First-principles data

At the HSE06 ΔSCF on r2SCAN+rVV10 geometries level, an F atom (bonded to 2 Hf of the surface; accepting an H bond from O) of reacted hexafluorobutadiene (split into F (on Hf) and C4F5 (on O)) on hydroxylated m-HfO2(-111) termination (per nm²: 2.3 terminal OH, 2.3 μ-OH, 2.3 H2O) (coverage 0.76 per nm²) (remark: not checked against measurements; other products may be lower) shows a shift in F 1s binding energy relative to F–C in gaseous C4F6 at 1.31 Å bond length of -5.22 eV.